## In2O3:Si (Ia-3, 6.25% of In sites, [Si] = 1.9×10²¹ cm⁻³), r2SCAN cell dimensions of the dopant-free crystal, periodic neutral dopants on 6-coordinate sites with O ligands, local point group -3, spin-orbit effects excluded
r2SCAN results
remark: not checked against measurements; another form is close in energy, and other methods may prefer it
shift on doping of the fourth-lowest level into which the valence band edge splits: 0.113 eV
spectral weight of the fourth-lowest level into which the valence band edge splits: 20 %

## InGaZnO4 (R3m) with Zr on 25% of the Zn sites (3.1×10²¹ cm⁻³), crystal with Ga and Zn in separate layers, periodic array of neutral dopants, at the undoped r2SCAN lattice, no spin-orbit coupling
LAK on r²SCAN geometries results
remark: not checked against measurements; the valence band edge is ill-defined
shift on doping of the fourth-lowest level into which the valence band edge splits: -0.541 eV
spectral weight of the fourth-lowest level into which the valence band edge splits: 31 %
shift on doping of the fifth-lowest level into which the valence band edge splits: 5.696 eV
spectral weight of the fifth-lowest level into which the valence band edge splits: 10 %

## Si3Ge (P-4m2) doped with indium to 3.8×10²⁰ cm⁻³ (1.04% of the silicon sites), ordered alloy, periodic array of neutral dopants, site beside 2 Si and 2 Ge, at the undoped r2SCAN lattice, site symmetry mm2, no spin-orbit coupling
LAK on r²SCAN geometries results
remark: not checked against measurements; another form is close in energy, and other methods may prefer it
shift on doping of the fourth-lowest level into which the valence band edge splits: 0.177 eV
spectral weight of the fourth-lowest level into which the valence band edge splits: 37 %